Simulation summary

vdW-DF-C09 gives IrSn2 (Fm-3m) a density of states within about 0.4 eV of the Fermi level of 0.450 states/eV per atom. HSE06 predicts that the Ag_{Pt} defect (next to 6 Zn) in orthorhombic La2Pt5Zn5 (No. 47) (on 1 of 10 sublattice sites) has a density of states within about 0.4 eV of the Fermi level of 0.386 states/eV per atom. HSE06 predicts that YRu2GeP (I4mm) has a density of states within about 0.4 eV of the Fermi level of 0.277 states/eV per atom. BEEF-vdW gives monoclinic Mg4Zr4Pd3Pt5 (No. 8) a density of states within about 0.4 eV of the Fermi level of 0.597 states/eV per atom and an energy of mixing from MgZrPd2 and MgZrPt2 in the P63/mmc structure of -13.97 meV/atom. r²SCAN-L predicts that the Sb_{Bi} defect in tetragonal Pt9In2Bi (No. 123) (on 1 of 4 sublattice sites) has a density of states within about 0.4 eV of the Fermi level of 0.511 states/eV per atom. HSE06 gives monoclinic Ba2AgB2O6 (No. 12) a density of states within about 0.4 eV of the Fermi level of 0.090 states/eV per atom. PBEsol gives hexagonal Ba5Ca (No. 189) a density of states within about 0.4 eV of the Fermi level of 1.616 states/eV per atom, a shear modulus (Hill average) of 5.48 GPa, a Young's modulus (Hill average) of 13.77 GPa, an elastic constant C11 of 17.69 GPa, an elastic constant C12 of 10.66 GPa and an elastic constant C13 of 1.08 GPa. WC predicts that Li2RhGa (F-43m) has a density of states within about 0.4 eV of the Fermi level of 0.308 states/eV per atom. optB88-vdW gives the neutral V_{Sb} defect (9-fold site) in tetragonal Zr2GaSb3 (No. 115) (simulation box of 24 atoms) a density of states within about 0.4 eV of the Fermi level of 0.493 states/eV per atom. r²SCAN gives the neutral V_{Ti} defect (site 3 of 3) in orthorhombic W3Ti5Si8 (No. 25) (simulation box of 32 atoms) a density of states within about 0.4 eV of the Fermi level of 0.511 states/eV per atom. SOGGA gives Co substituting for Ni in Ir2Ni (I4/mmm) (1 in 9) a density of states within about 0.4 eV of the Fermi level of 1.261 states/eV per atom, a spin polarisation near the Fermi level of -3.17 %, a net spin moment of the cell of 2.175 μB and a largest spin moment on one atom of 1.368 μB. PBEsol gives the Co_{Cu} defect in trigonal Rh2Cu (No. 164) (on 1 of 9 sublattice sites) a density of states within about 0.4 eV of the Fermi level of 1.255 states/eV per atom, a spin polarisation near the Fermi level of -5.50 % and a largest spin moment on one atom of 1.724 μB. PBEsol predicts that monoclinic Au2Ag3Zn6 (No. 12) (remark: doubtful) has a density of states within about 0.4 eV of the Fermi level of 0.294 states/eV per atom. r²SCAN+rVV10 gives Co3Pt2Pd2Ni (P-4m2) a density of states within about 0.4 eV of the Fermi level of 0.876 states/eV per atom, a spin polarisation near the Fermi level of -67.88 % and a largest spin moment on one atom of 2.231 μB. HSE06 gives cubic Cs2UI6 (No. 225) (remark: doubtful) a density of states within about 0.4 eV of the Fermi level of 0.467 states/eV per atom and a spin polarisation near the Fermi level of 100 %. PBEsol gives rhombohedral HfZr2N (No. 166) a density of states within about 0.4 eV of the Fermi level of 0.966 states/eV per atom.